Formula, Symmetry, Case, Method, Remark, ²⁹Si isotropic hf coupling (A_xx + A_yy + A_zz)/3 [MHz], b(²⁹Si) (A∥ = a + 2b) [MHz]
4H-SiC, P63mc, "interstitial Ag, 4H polytype, charge 0, spin 1/2, about Cs symmetry, nucleus: Si with 4 C at 1.85 to 1.91 Å and 1 Si at 2.44 Å, 2.44 Å from the atom with the most spin", PBEsol on HSE06 geometries, this charge is never the stable one; the isotropic part lacks core polarization, -26.4, -1.08
diamond cubic Si, -, "pair made of substitutional Se and the F interstitial, charge 0, spin 1/2, about Cs symmetry, nucleus: Si with 3 Si at 2.34 Å and 1 Se at 2.41 Å, 4.15 Å from the atom with the most spin", PBEsol on HSE06 geometries, probably depends on the cell's size; sensitive to the k-mesh; the isotropic part lacks core polarization, -3.56, -5.08